{"compound": "HfTaAlC", "space_group": "P-6m2", "system": "(20-21)-oriented surface", "method": "r²SCAN", "surface energy σ [J/m2]": 2.21}
{"compound": "Ti2Si3", "space_group": "Fmmm", "method": "r²SCAN", "theoretical density [g/cc]": 4.08, "E_hull (compound itself excluded from the hull) [meV per atom]": 98, "E_coh per atom [eV atom⁻¹]": 5.22, "electronic DOS g(EF) [per eV per atom]": 0.21}
{"compound": "Sc3Si5", "space_group": "P-62m", "system": "(10-10)-oriented surface", "method": "r²SCAN", "surface energy σ [J/m2]": 1.04}
{"compound": "La2MgTiO6", "space_group": "P21/c", "method": "HSE", "theoretical electronic band gap [eV]": 4.95}
{"compound": "Hg2GeSiP4", "space_group": "I-4", "method": "strained cells' stresses (r2SCAN)", "longitudinal elastic constant supplied to AMSET [GPa]": 137}
{"compound": "GeSe2", "space_group": "Fdd2", "method": "r²SCAN", "theoretical density [g/cc]": 4.17, "E_hull (compound itself excluded from the hull) [meV per atom]": -26, "E_coh per atom [eV atom⁻¹]": 3.29, "measured": "GeSe2 (amorphous): density = 4.22 g/cm³; GeSe2 (phase not stated): cohesive energy = 3.14 eV per atom (heats of formation)"}
{"compound": "Sc3GaO6", "space_group": "Ia-3", "system": "(111) surface", "method": "r²SCAN", "surface energy σ [J/m2]": 1.04}
{"compound": "KMn3O6", "space_group": "Cm", "system": "temperature: 300", "method": "Boltzmann equation in r2SCAN+U", "remark": "without scattering by spins", "r2SCAN+U direction-averaged lattice thermal conductivity κL at room temperature [W/mK]": 9.61, "lattice thermal conductivity along the least conductive direction at room temperature (BTE, r2SCAN+U) [W/mK]": 1.74, "lattice thermal conductivity anisotropy κ_max/κ_min at room temperature (r2SCAN+U, BTE)": 8.36}